Q: What does transition-state theory on r2SCAN+rVV10 give for the reaction [C6H6N]* + MoCp2H2 → H* + [C6H6N]MoH(C5H5)2* (MoCp2H2 = bis(cyclopentadienyl)dihydridomolybdenum) at a full inhibitor layer of aniline (bound by aniline → C6H6N* + ½ H2; 2.7 per nm²) on bare (110) face of tungsten (at a gas pressure of 10 Pa, in a 1.48 nm² simulation cell) (remark: not checked against measurements; from a constrained structure, not a true saddle; the true top may be higher; with estimated vibrations)?
A: The log10 of the prefactor of the reaction from the adsorbed state in s⁻¹ at 250 °C is 12.2 and the log10 of the forward rate constant from the adsorbed state (s⁻¹) at 250 °C is -2.8.

Q: What does transition-state theory on r2SCAN+rVV10 give for the reaction [C2HN3]H* + RuO4 → [C2HN3]ORuO2(OH)* at a full inhibitor layer of 1,2,4-triazole (bound by triazole → C2H2N3* + ½ H2; 5.6 per nm²) on clean TiN(100) surface (at a gas pressure of 10 Pa, in a 1.78 nm² simulation cell) (remark: not checked against measurements; with estimated vibrations)?
A: The log10 of the prefactor of the reaction from the adsorbed state in s⁻¹ at 250 °C is 10.8 and the log10 of the forward rate constant from the adsorbed state (s⁻¹) at 250 °C is -3.0.

Q: What does transition-state theory on r2SCAN+rVV10 give for the reaction Hf(NMe2)4 → Hf(NMe2)3* + NMe2* (Hf(NMe2)4 = tetrakis(dimethylamido)hafnium) on hexagonal La2O3(0001) surface with a hydroxyl density of 10.0 OH/nm² (at a gas pressure of 10 Pa, in a 1.20 nm² simulation cell) (remark: this method missed its lab check on sticking probabilities; a lower path may exist; includes a rearrangement of the surface; the slab has a lower form; the surface has many forms, and lower ones may exist; with estimated vibrations)?
A: The log10 of the prefactor of the reaction from the adsorbed state in s⁻¹ at 250 °C is 12.9 and the log10 of the forward rate constant from the adsorbed state (s⁻¹) at 250 °C is 0.7.

Task: estimate the transition-state theory on r2SCAN+rVV10 result for the reaction [C6H6N]* + MoCl5 → Cl* + [C6H6N]MoCl4 at a full inhibitor layer of aniline (bound by aniline → C6H6N* + H*; 4.5 per nm²) on bare TiSi2(001) in the C54 phase (at a gas pressure of 10 Pa, in a 1.57 nm² simulation cell) (remark: not checked against measurements; from a constrained structure, not a true saddle; the adsorbed precursor is ionized, so this holds only at about one per cell; the slab has a lower form; with estimated vibrations).
Answer: log10 of the prefactor of the reaction from the adsorbed state in s⁻¹ at 400 °C 10.7 and log10 of the forward rate constant from the adsorbed state (s⁻¹) at 400 °C -1.7